[DD-r2SCANH with spin-orbit coupling] cubic Ag3TaS4 (space group P-43m): calculated band gap = 3.44 eV
[DFT (r2SCAN)] tetragonal Ba6Sr4O (space group P-4): mean atomic volume = 57.5 Å^3/atom
[hybrid DFT (HSE06)] BiOF (space group F-43m): calculated E_g (direct) = 3.69 eV, density = 5.77 g/cm3, decomposition energy ΔE_d (compound minus competing phases) = 260 meV atom⁻¹; vs experimental value: BiOF (matlockite (PbFCl) type, P4/nmm): band gap = 3.6 eV; BiOF (zavaritskite, P4/nmm): density = 9 g/cm³ (measured specific gravity)
[r2SCAN0] trigonal LiSAF (space group P312): mean atomic volume = 12.5 Å^3/atom
[hybrid DFT (HSE06)] tetragonal silver tetrachlorogallate (space group P-42c): calculated band gap = 4.70 eV
[HSEsol] orthorhombic BaCaI4 (space group P212121): formation energy = -1.87 eV atom⁻¹
[DFT (r2SCAN)] tetragonal La2Cu2Tl (space group P4/mbm): mean atomic volume = 24.5 Å^3/atom
[Slack's formula on r2SCAN's elastic constants] rhombohedral rhodium hexafluoride (space group R-3): phonon thermal conductivity at T = 300 K (Slack model) = 0.5 W/(m K)